Calculated properties

LiCuS [P1, triclinic] was studied in hybrid DFT (HSE06), where its calculated E_gap equals 2.24 eV. Measurements on LiCuS (phase not stated) find an optical gap of 2.5 eV (assuming forbidden direct transition, sputtered film, optical transmission and reflection).

Within DD-r²SCANH with spin-orbit coupling, Cs2TlAsCl6 [Fm-3m] is found to have a calculated E_gap of 1.92 eV.